{"compound": "Li4FeW2SbO12", "space_group": "P1", "method": "r²SCAN+U", "iron 3d occupation number per atom": 5.6, "centre of gravity of the occupied Fe 3d states with respect to the top of the valence band [eV]": -5.51, "tungsten 5d occupation number per atom": 3.0, "centre of gravity of the occupied W 5d states with respect to the top of the valence band [eV]": -4.50, "antimony 5s occupation number per atom": 0.6, "centre of gravity of the occupied Sb 5s states with respect to the top of the valence band [eV]": -8.81}
{"compound": "Mn2Pd5Pt2", "space_group": "P-1", "method": "r²SCAN", "manganese 3d occupation number per atom": 5.4, "band center ε_3d − EF of occupied Mn states [eV]": -2.97, "palladium 4d occupation number per atom": 9.3, "band center ε_4d − EF of occupied Pd states [eV]": -2.63, "platinum 5d occupation number per atom": 9.1, "band center ε_5d − EF of occupied Pt states [eV]": -3.06}
{"compound": "C9H12Cu2N8O3", "space_group": "P-1", "method": "r²SCAN+rVV10", "copper 3d occupation number per atom": 9.2, "centre of gravity of the occupied Cu 3d states with respect to the top of the valence band [eV]": -2.07, "carbon 2p occupation number per atom": 2.3, "centre of gravity of the occupied C 2p states with respect to the top of the valence band [eV]": -5.28, "oxygen 2p occupation number per atom": 4.8, "centre of gravity of the occupied O 2p states with respect to the top of the valence band [eV]": -3.98}
{"compound": "Y8Sn3BiTe4", "space_group": "R-3m", "method": "r²SCAN+rVV10", "yttrium 4d occupation number per atom": 2.0, "band center ε_4d − EF of occupied Y states [eV]": -2.72, "tin 5s occupation number per atom": 1.4, "band center ε_5s − EF of occupied Sn states [eV]": -7.35, "tin 5p occupation number per atom": 3.3, "band center ε_5p − EF of occupied Sn states [eV]": -1.70}
{"compound": "C12H19Ga", "space_group": "P-1", "method": "r²SCAN+rVV10", "gallium 4s occupation number per atom": 0.9, "centre of gravity of the occupied Ga 4s states with respect to the top of the valence band [eV]": -4.93, "gallium 4p occupation number per atom": 1.3, "centre of gravity of the occupied Ga 4p states with respect to the top of the valence band [eV]": -2.93, "carbon 2p occupation number per atom": 3.3, "centre of gravity of the occupied C 2p states with respect to the top of the valence band [eV]": -4.01}
{"compound": "BiRuSe", "space_group": "P21/c", "method": "r²SCAN", "bismuth 6s occupation number per atom": 1.8, "centre of gravity of the occupied Bi 6s states with respect to the top of the valence band [eV]": -10.86, "bismuth 6p occupation number per atom": 3.0, "centre of gravity of the occupied Bi 6p states with respect to the top of the valence band [eV]": -2.85, "ruthenium 4d occupation number per atom": 7.4, "centre of gravity of the occupied Ru 4d states with respect to the top of the valence band [eV]": -2.12}
{"compound": "1T'-TaTe2", "space_group": "C2/m", "method": "r²SCAN+rVV10", "tantalum 5d occupation number per atom": 4.1, "band center ε_5d − EF of occupied Ta states [eV]": -2.56, "tellurium 5s occupation number per atom": 1.8, "band center ε_5s − EF of occupied Te states [eV]": -11.49, "tellurium 5p occupation number per atom": 4.2, "band center ε_5p − EF of occupied Te states [eV]": -3.20}
{"compound": "C15H14O7", "space_group": "P21", "method": "r²SCAN+rVV10", "carbon 2p occupation number per atom": 2.6, "centre of gravity of the occupied C 2p states with respect to the top of the valence band [eV]": -4.25, "hydrogen 1s occupation number per atom": 0.7, "centre of gravity of the occupied H 1s states with respect to the top of the valence band [eV]": -4.59, "oxygen 2p occupation number per atom": 4.4, "centre of gravity of the occupied O 2p states with respect to the top of the valence band [eV]": -3.25}
{"compound": "Sc5MgNi4", "space_group": "P4/mmm", "method": "r²SCAN", "scandium 3d occupation number per atom": 2.0, "band center ε_3d − EF of occupied Sc states [eV]": -2.02, "nickel 3d occupation number per atom": 8.9, "band center ε_3d − EF of occupied Ni states [eV]": -2.15}
{"compound": "C11H10AgN3O3", "space_group": "P2/c", "method": "r²SCAN+rVV10", "nitrogen 2p occupation number per atom": 3.0, "centre of gravity of the occupied N 2p states with respect to the top of the valence band [eV]": -5.71, "hydrogen 1s occupation number per atom": 0.7, "centre of gravity of the occupied H 1s states with respect to the top of the valence band [eV]": -6.17}
{"compound": "MnRh2Ir5", "space_group": "I4/mmm", "method": "r²SCAN", "manganese 3d occupation number per atom": 5.6, "band center ε_3d − EF of occupied Mn states [eV]": -3.07, "rhodium 4d occupation number per atom": 8.1, "band center ε_4d − EF of occupied Rh states [eV]": -3.35, "iridium 5d occupation number per atom": 7.9, "band center ε_5d − EF of occupied Ir states [eV]": -3.68}
{"compound": "CsGd(SeO4)2", "space_group": "P-3", "method": "r²SCAN", "cesium 5p occupation number per atom": 6.0, "centre of gravity of the occupied Cs 5p states with respect to the top of the valence band [eV]": -5.17, "gadolinium 5d occupation number per atom": 1.1, "centre of gravity of the occupied Gd 5d states with respect to the top of the valence band [eV]": -3.04, "gadolinium 4f occupation number per atom": 7.1, "centre of gravity of the occupied Gd 4f states with respect to the top of the valence band [eV]": -2.02}
{"compound": "DyNi4As2", "space_group": "P42/mnm", "method": "r²SCAN", "dysprosium 5d occupation number per atom": 2.5, "nickel 3d occupation number per atom": 8.9, "band center ε_3d − EF of occupied Ni states [eV]": -1.97, "arsenic 4s occupation number per atom": 1.5, "band center ε_4s − EF of occupied As states [eV]": -12.50, "arsenic 4p occupation number per atom": 3.8}
{"compound": "Cs2Ba3I8", "space_group": "C2/m", "method": "r²SCAN+rVV10", "cesium 5p occupation number per atom": 6.0, "centre of gravity of the occupied Cs 5p states with respect to the top of the valence band [eV]": -6.88, "barium 5p occupation number per atom": 6.0, "centre of gravity of the occupied Ba 5p states with respect to the top of the valence band [eV]": -11.81, "iodine 5p occupation number per atom": 5.8, "centre of gravity of the occupied I 5p states with respect to the top of the valence band [eV]": -0.65}
{"compound": "BaAg2InGa", "space_group": "Imm2", "method": "r²SCAN", "indium 5p occupation number per atom": 2.5, "band center ε_5p − EF of occupied In states [eV]": -2.40, "gallium 4s occupation number per atom": 1.3, "band center ε_4s − EF of occupied Ga states [eV]": -6.21, "gallium 4p occupation number per atom": 2.7, "band center ε_4p − EF of occupied Ga states [eV]": -2.26}
{"compound": "La3Al9Ge2", "space_group": "Immm", "method": "r²SCAN", "germanium 4s occupation number per atom": 1.4, "band center ε_4s − EF of occupied Ge states [eV]": -8.44, "germanium 4p occupation number per atom": 2.7, "band center ε_4p − EF of occupied Ge states [eV]": -3.75}
{"compound": "K3Tl(SeO4)2", "space_group": "P-3m1", "method": "r²SCAN", "selenium 4p occupation number per atom": 1.4, "centre of gravity of the occupied Se 4p states with respect to the top of the valence band [eV]": -5.31, "oxygen 2p occupation number per atom": 4.9, "centre of gravity of the occupied O 2p states with respect to the top of the valence band [eV]": -2.22}
{"compound": "Li3UTe4", "space_group": "P2/c", "method": "r²SCAN+rVV10", "uranium 6d occupation number per atom": 2.7, "uranium 5f occupation number per atom": 2.9, "centre of gravity of the occupied U 5f states with respect to the top of the valence band [eV]": -0.85, "tellurium 5s occupation number per atom": 1.7, "centre of gravity of the occupied Te 5s states with respect to the top of the valence band [eV]": -10.19, "tellurium 5p occupation number per atom": 4.6}
{"compound": "Tl2InPaSe4", "space_group": "P2/m", "method": "r²SCAN+rVV10", "thallium 6s occupation number per atom": 1.9, "band center ε_6s − EF of occupied Tl states [eV]": -5.46, "thallium 6p occupation number per atom": 0.9, "indium 5s occupation number per atom": 1.5, "band center ε_5s − EF of occupied In states [eV]": -3.95, "indium 5p occupation number per atom": 1.3}
{"compound": "Ti6CrSn2", "space_group": "P-62m", "method": "r²SCAN", "tin 5p occupation number per atom": 3.2, "band center ε_5p − EF of occupied Sn states [eV]": -2.99}
{"compound": "Mg7(HPO4)4(PO4)2", "space_group": "P-1", "method": "r²SCAN", "hydrogen 1s occupation number per atom": 0.4, "centre of gravity of the occupied H 1s states with respect to the top of the valence band [eV]": -7.68, "phosphorus 3p occupation number per atom": 1.1, "centre of gravity of the occupied P 3p states with respect to the top of the valence band [eV]": -5.18, "oxygen 2p occupation number per atom": 5.2, "centre of gravity of the occupied O 2p states with respect to the top of the valence band [eV]": -2.94}
{"compound": "Ba2Pd2Cu", "space_group": "Immm", "method": "r²SCAN", "barium 5p occupation number per atom": 6.0, "band center ε_5p − EF of occupied Ba states [eV]": -14.12, "palladium 4d occupation number per atom": 9.6, "band center ε_4d − EF of occupied Pd states [eV]": -2.88, "copper 3d occupation number per atom": 9.8, "band center ε_3d − EF of occupied Cu states [eV]": -2.60}
{"compound": "Hf3Co2Ni", "space_group": "Cmmm", "method": "r²SCAN", "hafnium 5d occupation number per atom": 3.2, "band center ε_5d − EF of occupied Hf states [eV]": -2.68, "cobalt 3d occupation number per atom": 7.8, "band center ε_3d − EF of occupied Co states [eV]": -2.56, "nickel 3d occupation number per atom": 8.8, "band center ε_3d − EF of occupied Ni states [eV]": -2.50}
{"compound": "LiTl2PaS4", "space_group": "P2/m", "method": "r²SCAN+rVV10", "thallium 6s occupation number per atom": 1.8, "centre of gravity of the occupied Tl 6s states with respect to the top of the valence band [eV]": -4.21, "thallium 6p occupation number per atom": 0.9, "protactinium 6d occupation number per atom": 2.8, "protactinium 5f occupation number per atom": 1.7, "centre of gravity of the occupied Pa 5f states with respect to the top of the valence band [eV]": -1.47}